Crystal & Symmetry & Case & Theory & Density of states within about 0.4 eV of the Fermi energy [states/eV per atom] \\
\hline
ZrCuSi2 & P4/nmm & As substituting for Si (4-fold site), 1 in 16 & GGA-PBEsol & 0.301 \\